Computed values

| Formula | Space group | Functional | Cell volume per atom [Å3/atom] |
|---|---|---|---|
| Ge₃C₅ | Cm, No. 8 | TPSS | 10.7 |
| RuCo₂Ni₃Al₆ | Pmm2, No. 25 | HISS | 12.0 |
| Tl₅BiSe₄ | C2/m, No. 12 | DFT-PBEsol | 30.1 |
| VSnS4 | P21/c | DFT-PBEsol | 18.7 |